Calculated properties

undercoordinated Si atom (two bonds to O, one to Si, one dangling) near the boundary between SiO2 and the (110) surface of Si0.75Ge0.25 strained to a Si substrate, 1.4 Å into the amorphous SiO2 from interface 1, total charge 0, reaction: Si• + HF → Si-F + H by HSE06 hybrid DFT (remark: one path at one site in one model; not checked against measurements) -> EIS relative to neutral DB + HF(g) 0.44 eV, apparent reaction barrier measured from the isolated neutral dangling bond and gaseous HF 1.30 eV, final-state energy, EFS, with the bare neutral dangling bond and HF in the gas phase as the energy zero -0.51 eV, asymptotic reaction energy (separated reactants to separated products) -0.57 eV
interstitial H in amorphous In-Ga-Zn oxide (In:Ga:Zn = 1:1:4), mean over sites by r2SCAN meta-GGA (remark: a learned potential made the glass; not checked against measurements; the RPA puts such levels lower in energy) -> depth of the (+1/-1) level below the conduction band edge with only the hydride included in charge state -1 -0.99 eV
the aqueous equilibrium [In(H2O)6]³⁺ + I⁻ ⇌ [InI(H2O)5]²⁺ + H2O by r2SCAN-D4/SMD//B3LYP-D4 with 12 explicit outer waters (remark: the same calculation in ωB97M-V/SMD missed its lab check; the method's mean absolute error on like measurements is 1.9 log units) -> log10 K_assoc at T = 25 °C 2.2
CoH(PF3)3_ads → Co(PF3)3_ads + H_ads on silicon-terminated CoSi2(111) by rev-vdW-DF2 (remark: this method missed its lab check) -> forward barrier Ea,fwd, referenced to the adsorbed reactant 0.36 eV
zinc-blende GaAs (F-43m), B on As's site, charge 0, atom: As with 4 Ga at 2.40 to 2.49 Å, 4.4 Å from the defect by r2SCAN meta-GGA -> QTAIM atomic charge of As in the ground state -0.66 e, As Bader charge variation ΔQ with respect to the perfect lattice 0.01 e
equilibrium in water between reactants [SbF2(OH)2]⁻ + HF and products [SbF3(OH)]⁻ + H2O by PBE0-D3(BJ)/SMD//B3LYP-D4 with no outer waters (remark: not checked against measurements, and ωB97M-V/SMD's mean absolute error on binding constants is 8.1 log units) -> log K at 25 °C 7.1
non-crystalline In-Ga oxide of metal composition In:Ga = 3:1, O atom (bonded to 3 In; 2.83 Å from the defect) at an O vacancy holding one H (charge +1; as H on metal; the missing O was bonded to 3 In and 1 Ga; nearest metals Ga at 1.7 Å, In at 2.2 Å, In at 2.5 Å, Ga at 3.3 Å and In at 3.4 Å) by r2SCAN meta-GGA (remark: such values missed their lab check; a learned potential made the glass) -> ¹⁷O quadrupolar coupling constant C_Q 5.88 MHz, EFG asymmetry parameter η 0.35
amorphous SiO2 with 4.1 OH per nm², carrying the product of O-H* + Mo(PhEt)2 → O-Mo(PhEt)(PhEt·H)*, reaction Mo(PhEt)(PhEt·H)* + H2 → Mo(PhEt·H)(H2)* + PhEt (with the co-reactant's H-H bond parted), 1.45 nm² cell by rev-vdW-DF2//r2SCAN+rVV10 (remark: not checked against measurements; one patch of a glass that a learned potential made; the precursor's own reaction is doubtful; the slab has a lower form) -> annealed-surface reaction energy, separated reactants to separated products 1.34 eV